crystal	system	method	remark	result
single Al atom adsorbed at the B step edge (triangular microfacet) of Ru(0001)	-	r2SCAN+rVV10	this method missed its lab check on barriers; the program warned about an electronic state; the slab's magnetism may be an artefact	step-down diffusion barrier via the hopping mechanism, relative to the upper-edge site 0.628 eV; step-descent barrier by exchange, from the upper step edge 0.594 eV; Schwoebel barrier for exchange at the step edge (descent saddle less terrace saddle) 0.551 eV
α-cristobalite SiO2(101) surface with 4.9 single silanol groups per nm²	band of the bend of CH bonded to two O (the lower in wavenumber of 2 such; one mode per cell) at the reacting site after the step O-Ru(C5H5)* + HCOOH → O-Ru(O2CH)* + CpH (earlier: RuCp2 binds at O-H and loses Cp as CpH), 1.6 nm² cell	r2SCAN+rVV10	not checked against measurements; the product may have lower forms	IR band intensity per simulation cell (electric field along the surface normal) 0.2 km/mol
extra beryllium atom in porous organosilicate glass (SiCOH) with a 2:3 methyl-to-Si ratio	charge 0, mean over cells	PBEsol on r2SCAN geometries	not checked against measurements; the glass is a bond-switching model; a saddle is unconfirmed; a lower path may be missing	energy barrier to migrate 10 Å from the most stable site 2.61 eV
baddeleyite-type HfO2	Sn_Hf–O_i, charge +1, spin 1/2, about C1 symmetry, nucleus: Sn with 7 O at 2.03 to 2.40 Å, part of the defect, 2.84 Å from the atom with the most spin	DFT-HSE06	the isotropic part lacks core polarization	¹¹⁹Sn isotropic hyperfine parameter -6.55 MHz; ¹¹⁹Sn dipolar hyperfine coupling T (A∥ = a_iso + 2T) -5.95 MHz
hydroxylated alpha-Al2O3 (0001) carrying 15.3 × 10¹⁴ bridging OH/cm²	band of the symmetric C-H stretch of CH3 bonded to C (one mode per cell) at the reacting site after the step O-SiMe3* + ZnEt2 → O-ZnEt* + SiMe3Et (earlier: SiMe3(NMe2) binds at O-H and loses NMe2 as HNMe2), 1.4 nm² cell	rev-vdW-DF2	the product may have lower forms	average interatomic distance in the bonds that stretch 1.105 Å
w-AlN	Sc_Al–Zr_Al, charge 0, spin 1/2, about C1 symmetry, nucleus: Sc with 4 N at 2.05 to 2.10 Å, part of the defect, 3.02 Å from the atom with the most spin	DFT-HSE06	transition-metal guests' couplings missed their lab check; the orbital term is left out, and may be large	A(⁴⁵Sc) principal value of smallest magnitude -6.49 MHz; eigenvalue of the hyperfine matrix A(⁴⁵Sc) with the middle absolute value -22.4 MHz; largest-magnitude principal ⁴⁵Sc HFCC 72.5 MHz; core spin-polarisation part of the isotropic HFCC of scandium-45 -34.4 MHz
amorphous GaZnO_x (Ga/Zn = 5/1)	Ga atom (neighbours O at 1.86, 1.92, 1.92, 1.94 and 2.03 Å; nearest metal Ga at 2.83 Å; 7.41 Å from the defect) at an O vacancy (charge +1; the missing O was bonded to 4 Ga; nearest metals Ga at 1.8 Å, Ga at 2.0 Å, Ga at 2.2 Å, Ga at 2.4 Å and Ga at 3.0 Å)	LAK on r2SCAN geometries	not checked against measurements; a learned potential made the glass; the isotropic part lacks core polarization; this form is never the stable one in HSE06	isotropic average Tr(A)/3 of the ⁶⁹Ga hyperfine tensor 62.6 MHz; ⁶⁹Ga hyperfine tensor principal component with the smallest absolute value 60.5 MHz; ⁶⁹Ga hyperfine principal value (intermediate in magnitude) 60.9 MHz; ⁶⁹Ga hyperfine coupling Azz (largest-magnitude principal value) 66.5 MHz
amorphous In-Ga-Zn oxide (In:Ga:Zn = 4:1:1)	In atom (neighbours O at 2.08, 2.12, 2.15, 2.17, 2.35 and 2.39 Å; nearest metal In at 3.07 Å), defect-free, quenched sample 5	HSE06 ΔSCF on r2SCAN geometries	not checked against measurements; a learned potential made the glass	ΔBE(In 3d) relative to the In mean in the defect-free film -0.14 eV
a free-standing (100) film of 8 cation layers cut from tetragonal (P42/nmc) Hf0.5Zr0.5O2	indexed on a 3.6 × 3.6 × 5.2 Å cell, Hf and Zr in alternate planes, 1×2 cell, bare	r2SCAN+rVV10	the same calculation in HSE06 missed its lab check; it may have no barrier to the lower form; only metastable; the k-mesh can miss a band edge	bulk-based ionization potential (IP) of the surface with higher E_vac 7.12 eV; ionization energy from the bulk VBM at the surface with the lower vacuum level 6.74 eV
chlorine-terminated Si(001)-2×1 surface	reaction P(SiH3)3(g) + Cl* → P(SiH3)2* + SiH3Cl(g) (exchange with a surface group; the two bonds swap partners) at a surface Si atom, 2.36 nm² cell	HSE06-D3(BJ)//r2SCAN+rVV10 with a CCSD(T) cluster correction	not checked against measurements	Ea (from the adsorbed state) 1.37 eV; transition state energy ETS referenced to the non-interacting reactants 0.96 eV; transition-state energy relative to the adsorbed products 0.89 eV
the reaction CCH2CH2CCCHCHC* → CCH2CH2C* + CCHCHC* on Ir(111) precovered with 3.9 N per nm²	1.03 nm² cell	harmonic transition-state theory on optB88-vdW//rev-vdW-DF2	the same calculation in rev-vdW-DF2 missed its lab check on clean surfaces' barriers	log10 of the forward rate constant in s⁻¹ at 200 °C -4.4; log10 of the forward rate constant in s⁻¹ at 300 °C -1.3; log10 of the forward rate constant in s⁻¹ at 400 °C 0.8; log10 of the reverse rate coefficient in s⁻¹ per surface site at 300 °C, for unit coverages of the reacting species 0.4
OH-terminated amorphous InGaZnO4 (6.9 OH nm⁻²)	surface Zn atom (bonded to 4 O; 2.6 Å below the adsorbate-free surface's top heavy atom) beside the adsorbed product of the step O-GaEt2* + H2O → O-GaEt(OH)* + C2H6 (earlier: GaEt3 binds at O-H and loses Et as C2H6), coverage 0.86 per nm²	PBEsol ΔSCF on r2SCAN+rVV10 geometries	its lab check passed, but had no case like this; one small patch, and a learned potential made the glass; the surface is metastable, as it has a lower form; its calibration, in a metal, may not carry over; the product may have lower forms	Zn 2p3/2 binding energy (referenced to the vacuum level of the adsorbate-free surface, calibrated to one measured line) 1026.08 eV